First-principles data

* monoclinic HfO2, pair made of O-site N and Hf-site Nb, charge -1, spin 1/2, on the O site with 4 Hf at a mean 2.20 Å, about C1 symmetry, nucleus: Hf with 7 O at 2.05 to 2.25 Å, 3.44 Å from the atom with the most spin: PBEsol on HSE06 geometries (remark: hardly checked against measurements for such a metal; the isotropic part lacks core polarization) isotropic hyperfine coupling constant of ¹⁷⁷Hf 19.1 MHz, ¹⁷⁷Hf anisotropic hyperfine parameter b (A∥ = a + 2b) -0.34 MHz
* HfZrO4 [Pc], W on Hf's site next to a vacancy of O, polar orthorhombic phase, Hf and Zr in alternate (001) planes, charge 0, spin 1, on the O site with 2 Hf and 2 Zr at a mean 2.19 Å, about C1 symmetry, nucleus: Hf with 6 O at 2.01 to 2.22 Å, 3.52 Å from the atom with the most spin: PBEsol on HSE06 geometries (remark: hardly checked against measurements for such a metal; the isotropic part lacks core polarization) isotropic hyperfine coupling constant of ¹⁷⁷Hf -6.09 MHz, ¹⁷⁷Hf anisotropic hyperfine parameter b (A∥ = a + 2b) -0.33 MHz